First-principles data

Within G0W0 with spin-orbit coupling, Rb2AgVSe4 (Fddd) is found to have a calculated bandgap energy of 2.29 eV. Within r2SCAN, Mg31RuC48 (Cm) is found to have a bulk modulus of 119 GPa. the ordered CdTe0.5Se0.5(102) surface (I-42d, tetragonal) was studied in r2SCAN+rVV10, where its surface energy equals 0.42 J/m^2. Within PBEsol, Ce3AlN (Pm-3m, cubic) is found to have a volume of 22.0 Å3/atom. ZnIn4P4S (R3m) was studied in r2SCAN, where its formation energy per atom equals -0.46 eV atom⁻¹. Within r2SCAN+rVV10, the In3PS3(11-20) surface (P3m1, trigonal) is found to have a surface energy of 0.64 J/m^2. α-Cu(H2PO2)2 was studied in r2SCAN+rVV10 (remark: the magnetic order is undecided), where its total magnetic moment per atom equals 0.09 Bohr magnetons per atom. Rb2AlF5 (Pnma, orthorhombic) was studied in r2SCAN, where its calculated density equals 3.98 g/cm^3, its signed distance to the hull of all other phases (positive above) equals -5 meV/atom and its crystal binding energy relative to isolated atoms equals 4.70 eV atom⁻¹. Within r2SCAN, the Bi2O2Te(001) surface (I4/mmm, tetragonal) (remark: may be polar) is found to have a surface energy of 0.99 J/m^2. Within r2SCAN, In3WO7 (Cmcm) is found to have a formation energy per atom of -1.89 eV atom⁻¹. MgBeSn2As4 (I-42m, tetragonal) was studied in r2SCAN+rVV10, where its bulk modulus equals 63 GPa. Within r2SCAN, half-Heusler ZrRhSb is found to have a volume of 20.8 Å3/atom. FeP4 (C2221, orthorhombic) was studied in r2SCAN+rVV10, where its total magnetic moment per atom equals 0.00 Bohr magnetons per atom. Within r2SCAN+rVV10, the CaGa(HAsO4)(AsO4)·2H2O(100) surface (P21, monoclinic) (remark: perhaps lowered by a distortion) is found to have a surface energy of 0.78 J/m^2. Within r2SCAN, Gd6FeBi2 (P-62m) is found to have a bulk modulus of 56 GPa. Within r2SCAN, the (010) surface of wolframite-type ScTaO4 (P2/c) is found to have an ionization potential of 7.29 eV.